Computed values

YCuTe2O8 in P-1, on the lattice of YCuW2O8 by hybrid DFT (HSE06) (remark: doubtful) -> calculated direct gap Eg,dir 1.524 eV
RaSrSeTe in R3m, on the lattice of BaSrSeTe by hybrid DFT (HSE06) -> calculated direct gap Eg,dir 2.972 eV